Calculated properties

crystal; symmetry; system; method; remark; result
Al₅In₃Ga₄Te₂Se₁₀; -; 2D sheet; r2SCAN; -; calculated energy gap 2.08 eV
Ti2MnOs; Fm-3m; Zn substituting for Mn, 1 in 8; PBE; doubtful; net spin magnetization integrated over the cell 1.94 Bohr magnetons
Ba₂TiSnO₆; Fm3̄m, #225; -; PBE; -; "calculated widest DOS gap near the Fermi level EF 2.672 eV; calculated occupied-unoccupied gap 2.672 eV"
güggenite (MgCu₂O₃); -; (1 0 0) slab, 6.0 Å thin film; LDA; doubtful: it includes the strain energy of another functional's geometry; specific surface energy 1.44 J/m²
Al₂O₃; -; film, in (0001) orientation,, thickness: approx. 9 Å; PBEsol; -; E_vac − E_VBM 6.71 eV
TiNbAlC; P6̄m2, #187; Ge_Al defect (next to 6 Al and 6 Ti), biaxial ε∥ = +0.5% on (0001), doping level 1/8; PBEsol; -; "unit-cell parameter a 3.065 Å; unit-cell edge length c 13.67 Å; avg. dopant–NN distance (12 neighbors) 2.940 Å; atomic volume change ΔΩ/Ω0 -0.640 %"
LaCu₂Si₂; I4/mmm, #139; (1 0 0) slab, 6.2 Å thin film; PBEsol; -; "average nearest-neighbor distance ⟨dNN⟩ 2.508 Å; film thickness measured between the outermost atomic centers 4.294 Å; minimum interatomic distance 2.342 Å"
GaAlAsSb; R3m, #160; (112̄0) slab, 10.5 Å thin film; PBEsol+D3(BJ); -; E_vac − E_VBM 4.86 eV
PtPd₂Bi₃; R3̄c, #167; -; PET-OMat-S (machine-learned potential); -; enthalpy of formation -0.28 eV atom⁻¹
Ga3Al3P2As4; P3m1; -; PBEsol; -; enthalpy of formation -0.39 eV atom⁻¹
HfZrC₂; P4/nmm, #129; Zr_Hf (q = 0) defect, 32-atom simulation cell, with respect to the elemental phases; PET-OMat-S (machine-learned potential); -; defect formation energy 0.18 eV
SiC; R3̄m, #166; Ga_Si defect, substitution level 1/14; r2SCAN+D3(BJ); doubtful: it includes the strain energy of another functional's geometry; substitution energy E_sub 1.52 eV
ilmenite-type MgGeO₃; -; (112̄0) slab, 7.4 Å thin film; PBEsol; -; electron affinity (EA) 4.40 eV
ZnCl₂; P4₂/nmc, #137; 2D sheet, 2 ML; PBE+D3; -; electron affinity (EA) 3.62 eV
thenardite (Na2SO4); Fddd; (010) surface, 9.8 Å film; HSE03; -; calculated energy gap 5.86 eV
In2GaAs3; Imm2; -; r2SCAN; -; "unit-cell parameter a 4.205 Å; lattice parameter b 12.64 Å; unit-cell edge length c 5.976 Å"